r²SCAN run on TiV3Ru4 (Pmmm) finished: reflectance (450 nm) = 64 %, reflectance (550 nm) = 59 %, reflectance (633 nm) = 58 %, reflectance (650 nm) = 58 %
r²SCAN run on tetragonal La2Rh3PdSb4 (No. 115) finished: reflectance (450 nm) = 36 %, reflectance (550 nm) = 44 %, reflectance (633 nm) = 41 %, reflectance (650 nm) = 41 %